We ran HISS + one-dimensional multiphonon theory with HSE06 coupling on a Cu-on-Hf substitution in monoclinic hafnium oxide [P2₁/c] (net spin moment: 2 μB for charge -1, 1 μB for charge -2, metastable defect configuration for charge -2) (remark: the spin is unsure; the host also self-traps holes; from an extrapolated curve; other routes probably dominate; depends on where the coupling is taken; such values missed their lab check badly, and real capture can be far faster) and found that its hole capture cross-section σ_p at 300 K via direct multiphonon emission, defect charge q = -2 before capture is 6.3e-16 cm².
When a Re-on-Si substitution in beta-silicon nitride (total magnetic moment 1 μB for q = +2 and 2 μB for q = +1) is calculated with DD-r2SCAN + one-dimensional multiphonon theory with HSE06 coupling (remark: other routes probably dominate; such values missed their lab check badly, and real capture can be far faster), the hole capture cross-section σ_p at 300 K via direct multiphonon emission, defect charge q = +1 before capture is 2.2e-21 cm².
We ran DD-r2SCAN + one-dimensional multiphonon theory with HSE06 coupling on a Be-on-Ga substitution in wurtzite gallium nitride (total magnetic moment 1 μB for q = 0 and 0 μB for q = -1) (remark: this level is far from its measurements; from an extrapolated curve; other routes probably dominate; such values missed their lab check badly, and real capture can be far faster) and found that its hole capture cross-section σ_p at 300 K via direct multiphonon emission, defect charge q = -1 before capture is 6.5e-17 cm².